Calculated properties

TiSc2B6 in No. 191
functional: r2SCAN
formation enthalpy: -0.97 eV atom⁻¹

Cu2Pt9Ti in No. 123
functional: MS-B86bl
density of states N(E) averaged over approximately EF ± 0.4 eV: 0.870 states/eV per atom

K2N2Cl in No. 12, (010) facet, 6.3 Å film
functional: r2SCAN
average nearest-neighbor distance ⟨dNN⟩: 2.183 Å
separation of the film's two opposite outermost atomic planes: 4.519 Å
separation of the closest pair of atoms: 1.145 Å

Pt3TiSe8 in No. 164
functional: rVV10
remark: doubtful: the average over energy may be far from the value at the Fermi level itself, and can even change the other way
density of states N(E) averaged over approximately EF ± 0.4 eV: 0.351 states/eV per atom

Sb2SSeTe in No. 12, isolated sheet, 1 layer
functional: HISS
calculated Eg (direct): 1.192 eV

ScSbSe2Te, neutral Te vacancy (V_Te) (next to 3 Sb) in a sheet, 30-atom cell, from the pure elements
functional: r2SCAN
defect formation enthalpy ΔHf: 1.60 eV

BiPdS in No. 198, I on the S site (I_S), 1 in 8
functional: TM
remark: doubtful: it includes the strain energy of another functional's geometry
ΔE_sub: 0.68 eV

HgCu2SiSe2Te2 in No. 42, Ga on the Hg site (Ga_Hg), 1 in 4
functional: HSE06
calculated electronic gap between occupied and empty levels: 0.000 eV

Mo3TaSe8 in No. 6, As on the Se site (As_Se) (site 7 of 8), 6.25% As
functional: GFN1-xTB (tight binding)
remark: doubtful: the average over energy may be far from the value at the Fermi level itself, and can even change the other way
density of states N(E) averaged over approximately EF ± 0.4 eV: 0.517 states/eV per atom

Sn3Pb5S8 in No. 25, neutral Sn antisite on the Pb site (Sn_Pb) (site 1 of 4), 32-atom cell
functional: SCAN0
remark: doubtful: the cells may differ in a second way, such as a distortion that only some of them made, so their differences needn't come from the stated change
calculated largest Eg near the Fermi energy: 1.183 eV
calculated electronic gap between occupied and empty levels: 1.183 eV

VGe2O6 in No. 15
functional: PBEsol
lattice parameter a: 9.894 Å
b: 8.785 Å
unit cell dimension c: 5.517 Å
ρ: 4.308 g/cm3
average nearest-neighbor distance ⟨dNN⟩: 1.764 Å
cell angle beta (conventional cell): 110.0 degrees

Zn3HgCdTe5 in No. 8, (010) facet, 6.6 Å film
functional: PBEsol+D3(BJ)
E_vac − E_VBM: 5.20 eV

TiNi4Cu in F-43m, Hf substituting for Ti, 1 in 4
functional: PBEsol+DMFT
maximum PM-phase persistent d-shell moment: 0.097 μB
max. d-shell μ_inst: 1.628 μB

AuSnSb in F-43m, neutral Sn-on-Au antisite, 24-atom cell
functional: PBEsol
density of states N(E) averaged over approximately EF ± 0.4 eV: 0.359 states/eV per atom

In3Al2PSb4 in R3m, Sn substituting for Sb (site 2 of 4), 1 in 16
functional: r2SCAN
remark: doubtful: the moment doesn't fit the electron count, so bands are partly filled on this k-mesh
total spin moment per cell: 0.556 μB
largest local magnetic moment (spin contribution): 0.105 μB

Al2Co8WTi in No. 156, neutral Ti antisite on the Co site (Ti_Co) (site 2 of 4), 36-atom cell, from the pure elements
functional: PBEsol
defect formation enthalpy ΔHf: -0.30 eV